Calculated properties

According to rSCAN, high-temperature BaSiO3 ((001)-plane biaxial strain: +2.4%) has a photon energy at which the absorption coefficient reaches 10 μm⁻¹ of 6.367 eV, a R at 589 nm of 6.949 %, a RI at 589 nm of 1.716, an extinction coefficient at 589 nm of 0.000, a RI at 193 nm of 2.161 and an extinction coefficient at 193 nm of 0.168. As measured, unstrained BaSiO3 (P212121) has a refractive index of 1.67.